First-principles data

crystal, symmetry, system, theory, remark, result
elementary step *SiI + *H → *HI + *Si on the Ni-terminated (100) surface of δ-phase Ni2Si (b < a < c setting), -, -, harmonic transition-state theory on rev-vdW-DF2, "this method missed its lab check on barriers; the surface itself rearranges; a lower path, on which other bonds change too, may exist", "log10 k_b (s⁻¹ per site, unit coverages) at 300 °C 9.8"
clean TiN(100), -, "reaction MoCl5 → MoCl4* + Cl* at a full inhibitor layer of butanethiol (bound by BuSH → C4H9S* + ½ H2; 5.6 per nm²), less one molecule per cell,, cell footprint 1.78 nm², gas pressure set to 10 Pa", transition-state theory on optB88-vdW//r²SCAN+rVV10, "not checked against measurements; from a constrained structure, not a true saddle; other bonds change too; the adsorbed precursor is ionized, so this holds only at about one per cell; the inhibitors move aside, over an unknown barrier; the reference layer relaxed to a lower form; the top may be a constrained point on the way into the layer; with estimated vibrations", "log10 of the surface reaction rate constant relative to the adsorbed state, k in s⁻¹, T = 400 °C 1.7"
"shorted KNbO3-based FeCAP (P4mm phase, (001) orientation) with Au(001) electrodes", -, "17 cation planes thick, ending in KO, fcc Au strained to fit the film, abrupt single-domain model", LDA on r²SCAN+rVV10 geometries, "the same calculation in r2SCAN+rVV10 missed its lab check; a band edge is near the Fermi level in r2SCAN+rVV10, so carriers may spill into the film; includes any change in the interface's bonding", change in the interfacial barrier E_C − E_F on ferroelectric switching (P away from minus toward the electrode) 0.36 eV
YAu, Cmcm, "r2SCAN structure, axes a < c < b", LAK, -, "(ρ₀λ)_a, constant mean free path 14.0 ×10⁻¹⁶ Ω m²; ρλ along the b axis at constant λ 18.0 ×10⁻¹⁶ Ω m²; ρ₀λ product along c (constant mean free path approximation) 15.4 ×10⁻¹⁶ Ω m²; ρλ (constant λ, from direction-averaged σ) 15.6 ×10⁻¹⁶ Ω m²"